| formula | symmetry | case | functional | result |
|---|---|---|---|---|
| BiY3S6 | R-3, #148 | absolute temperature 600 K | r2SCAN+rVV10 | median free path (heat carriers) 42 nm; median speed (heat carriers) 2.1 km/s; median lifetime (heat carriers) 14 ps |
| Ca5SrS6 | C2/m, #12 | - | DFT-r2SCAN | electronic permittivity 4.54; ionic permittivity 6.47; refractive index 2.13; birefringence 0.001; reflectance below the gap 0.130; electronic polarisability 37.0 Å³ per formula unit |